Simulation summary

Ga1 S4 Se2 Ta4 Te2 (Imm2) was studied in PET-MAD-S 1.6 (machine-learned potential) (remark: doubtful: the cell and its end members may not have kept one structure), where its mixing energy relative to Ta$_{4}$GaTe$_{4}$S$_{4}$ and Ta$_{4}$GaSe$_{4}$S$_{4}$ in the F$\bar{4}$3m structure equals 8.375 meV/atom.
Within DFT-PBEsol, Ga1 S4 Se3 Ta4 Te1 (R3m) (remark: doubtful: the cell and its end members may not have kept one structure) is found to have a mixing energy relative to Ta$_{4}$GaTe$_{4}$S$_{4}$ and Ta$_{4}$GaSe$_{4}$S$_{4}$ in the F$\bar{4}$3m structure of 6.337 meV/atom.